First-principles data

When Fe3Co2Pd (space group P4/mmm) is calculated with PET-OMat-S (machine-learned potential), the ΔH_f is 0.0 eV per atom.

When a neutral Co vacancy (VCo) in HfCoAl5 (space group P4/mmm) (28-atom supercell, elemental reference states) is calculated with PET-OMat-S (machine-learned potential), the formation energy is 2.3 eV.

When Zn substituting for Cu (8-fold site) in YCu3Ga2 (space group Cmmm) (1 in 18) is calculated with r2SCAN+SOC (remark: doubtful: it includes the strain energy of another functional's geometry), the ΔE_sub is -0.1 eV.

We ran HSE on LaBi2Sc3O9 (space group Cm) and found that its calculated energy band gap is 3.3 eV.